Calculated properties

Compound & Symmetry & Case & Functional & Remark & Result \\
\hline
ZrO2 & Pca21 & interstitial Na, in the growth that favours it most & r2SCAN with HSE06 band edges & further charges may be stable & formation energy with Fermi level at valence band top (charge +1) -0.83 eV; formation energy with Fermi level at valence band top (charge 0) 4.01 eV \\
SrGaTeO5 & C2/c & (010) surface, terminated by half a plane of Te over 3 O & r²SCAN & - & tensile surface stress averaged over directions 2.3 N/m \\
Ge2O3(SO4) & Pmn2_1 & (010) surface, terminated by O (out of 3 O) over S, 2 O (out of 3 O) and O & r2SCAN+rVV10 & - & outer atoms move out from slab middle (O) 0.21 Å \\
MnCrS4 & P2/m & - & r2SCAN+rVV10 & - & volume 17.5 Å³/atom \\